DFT results

## Al(CH2CHCH2)(C2H5)2 on Al-terminated Ni2Al3(10-11)
rev-vdW-DF2 results
shortest Al(adsorbate)–Al(surface) bond length: 2.67 Å
smallest bond length between C of the adsorbate and Al of the surface: 2.04 Å
d_max(Al-C) within the adsorbate: 2.32 Å
d_max(C-C) within the adsorbate: 1.55 Å